DFT results

The reaction O-GeMe3* + H → O-GeMe2* + CH4 (ligand's removal by a hydrogen atom; following O-H* + GeMe4 → O-GeMe3* + CH4; the grafted Ge is bonded to one O of the surface) on α-cristobalite SiO2(101) at a hydroxyl coverage of 4.9 nm⁻² (one OH per silanol Si) (periodic cell with a 1.63 nm² cross section) was studied in HSE06-D3(BJ)//r2SCAN+rVV10 (remark: not checked against measurements), where its Ea (from the adsorbed state) equals 0.67 eV, its ETS relative to the separated reactants equals 0.67 eV, its E(TS) − E(adsorbed products) equals 1.94 eV and its overall barrier height including desorption, max(Ej − Ei) over all states i and later states j equals 0.67 eV.